First-principles data

Task: estimate the DD-PBE0 + transition-state theory with r2SCAN prefactors result for interstitial hydrogen in low-density amorphous InGaZnO4 (5.53 g/cm³) (168-atom sample no. 5) (remark: a learned potential made the glass; the activation energy is too high, to judge by measurements).
Answer: activation energy of the defect's diffusivity (charge +1, 100 to 400 °C) 1.50 eV and log10 of the diffusivity's Arrhenius prefactor in cm²/s (charge +1, 100 to 400 °C) -1.6